Hf2Ti2C3 [C2/m], (001) surface, ending in Ti over C
functional: DFT (r2SCAN)
surface relaxation Δz of the outer Ti atoms (relative to the slab center, outward positive): -0.12 Å

rutile GeO2 [P42/mnm], N on O's site
functional: r2SCAN with HSE06 band edges
(0/-) charge transition level above the VBM: 2.38 eV
(0/-) charge transition level below the CBM: 1.35 eV

Rb2AgAs3Se6 [P21/c], Sr on Ag's site, in the growth that favours it most
functional: r2SCAN+rVV10 with HSE06 band edges
remark: further charges may be stable
defect formation enthalpy with the Fermi energy at midgap: 1.55 eV

ferroelectric LiNbO3 [No. 161], neutral vacant lithium site, Li-rich regime
functional: DFT (r2SCAN)
formation energy of the unrelaxed defect: 5.94 eV
ΔM_tot: 1 μ_B

Cr2GeC MAX phase [P63/mmc], (0001) surface, ending in Ge over Cr
functional: DFT (r2SCAN)
workfunction: 5.36 eV

Mg3HgS4 [No. 215], aluminum-on-magnesium substitution, in the growth regime where the defect forms most readily
functional: r2SCAN with HSE06 band edges
formation energy at the VBM for charge state +1: -1.80 eV
formation energy at the VBM for charge state 0: 1.14 eV
formation energy at the VBM for charge state -1: 4.41 eV

Y3.75Zr1.25Ge3 [No. 193], disordered solid solution
functional: DFT (r2SCAN)
mixing enthalpy ΔH_mix: 58.6 meV/atom
regular solution parameter Ω: 0.500 eV per shared site
net spin moment m_s: 0.07 μB/atom
crystallographic density D_x: 5.83 g cm⁻³
departure of the cell volume from Vegard's law (positive if larger): -0.4 %

weberite-type Ca2Sb2O7, silicon-on-antimony substitution, 4d position, fractional coordinates 0.25, 0.25, 0.75
functional: r2SCAN with HSE06 band edges
remark: further charges may be stable
no-phonon line energy for electron trapping by the defect in charge state 0: 2.38 eV
Franck–Condon shift for electron capture at charge 0: 1.43 eV
average vibrational quantum for electron capture by a centre of charge 0: 63 meV
lower bound on the Huang–Rhys factor S for electron capture in charge state 0: 22.8
classical barrier for nonradiative electron capture in the 0 charge state: 0.16 eV
photoluminescence peak energy for radiative recombination of a conduction-band electron with the defect in charge state 0: 0.95 eV

HfZrO4 [No. 7], silicon–gallium complex (Si_Hf–Ga_Hf), alloy with ordered site occupancy
functional: DFT (r2SCAN)
remark: the host may rearrange around Ga_Hf–Si_Hf(+1); the host may rearrange around Ga_Hf–Si_Hf(+2)
(2+/+) charge transition level above the VBM: 0.00 eV

SnP3 [No. 166], one phosphorus and one tin atom with their lattice sites swapped, charge: 0
functional: DFT (r2SCAN)
formation energy of a pair of neighbouring anti-site defects: 0.84 eV

YCuSe2 [No. 12], copper antisite on the yttrium site, in the growth regime where the defect forms most readily
functional: r2SCAN with HSE06 band edges
remark: further charges may be stable
defect formation enthalpy with the Fermi energy at midgap: 0.41 eV

CdGa4Sb4Se [R3m], F on Se's site, in the growth that favours it most
functional: r2SCAN+rVV10 with HSE06 band edges
defect formation enthalpy with the Fermi energy at midgap: 1.40 eV

RuTe2 [No. 205], vacant ruthenium site, in the growth regime where the defect forms most readily
functional: r2SCAN with HSE06 band edges
remark: further charges may be stable
formation energy at the VBM for charge state +2: 0.17 eV
formation energy at the VBM for charge state +1: 0.65 eV
formation energy at the VBM for charge state 0: 1.35 eV
formation energy at the VBM for charge state -1: 2.29 eV
formation energy at the VBM for charge state -2: 3.26 eV

Sc3.875Al0.125C3 [No. 220], disordered solid solution
functional: DFT (r2SCAN)
mean first-shell distance R for Sc–C pairs: 2.25 Å
mean first-shell distance R for Al–C pairs: 2.02 Å

TiNiCuIn [F-43m], (100) surface, ending in NiCu over TiIn
functional: DFT (r2SCAN)
workfunction: 4.50 eV

BaGeTeO6 [No. 188], nitrogen-on-oxygen substitution
functional: r2SCAN with HSE06 band edges
(+/0) charge transition level above the VBM: 1.31 eV
(+/0) charge transition level below the CBM: 3.64 eV
(0/-) charge transition level above the VBM: 2.91 eV
(0/-) charge transition level below the CBM: 2.04 eV